K2Ag2Cd2SeS3 in #1 | vdW-DF3-opt2 (remark: doubtful: it includes the strain energy of another functional's geometry) | E_mix (ref. KAgCdSe2 and KAgCdS2, both P2/c) 1.405 meV atom⁻¹